formula  theory  ideal work of separation [J/m^2]  shortest interatomic distance across the interface [angstrom]  contact potential V_c [eV]
Cmcm ZrSi2(010) on R-3m Bi(01-12)  r²SCAN+rVV10  1.72  2.80  0.167